Calculated properties

## Cu₃TaTe₃S (space group No. 160)
r²SCAN+rVV10 results
bulk modulus B_0: 41 GPa

## PdSO₄ (space group No. 15)
r2SCAN results
bulk modulus B_0: 26 GPa

## CuV₆O₁₅ (space group No. 1)
r²SCAN+U results
bulk modulus B_0: 89 GPa

## Sc₂SbO (space group No. 59)
r2SCAN results
bulk modulus B_0: 103 GPa

## GeNb2O6 (space group Cc)
r²SCAN+rVV10 results
bulk modulus B_0: 114 GPa

## HP-clinoenstatite MgSiO₃
r2SCAN results
bulk modulus B_0: 121 GPa
experiment: bulk modulus 104 GPa (clinoenstatite HP-C2/c, high-pressure phase)

## Na2Cu5Si4O14 (space group P-1)
r²SCAN+U results
bulk modulus B_0: 65 GPa

## Cs2NaBiCl6 (space group Fm-3m)
r2SCAN results
bulk modulus B_0: 21 GPa

## ScPtAl (space group No. 62)
r2SCAN results
bulk modulus B_0: 136 GPa

## Mn₃Co₄Ge (space group No. 139)
r2SCAN results
bulk modulus B_0: 136 GPa

## SrCu₂GeS₄ (space group No. 154)
r²SCAN+rVV10 results
bulk modulus B_0: 68 GPa

## Zr₂MoIn (space group No. 225)
r2SCAN results
bulk modulus B_0: 134 GPa